Simulation summary

| Crystal | Space group | Theory | Result | experimental value |
|---|---|---|---|---|
| CsCl-type CsI | Pm-3m, cubic | RPBE | enthalpy of formation -1.51 eV per atom | formation enthalpy = -337 kJ/mol (298 K) |
| tetragonal SrCu<sub>2</sub>O<sub>2</sub> | I4<sub>1</sub>/amd, tetragonal | PBE+D3 | cell volume per atom 14.5 Å³/atom | - |